rVV10 predicts that Hf3PtSe8 (P-3m1, no. 164) (+1.6% isotropic strain within the (0001) plane) has a lowest optical phonon at the zone centre (negative if imaginary) of 15.68 cm⁻¹.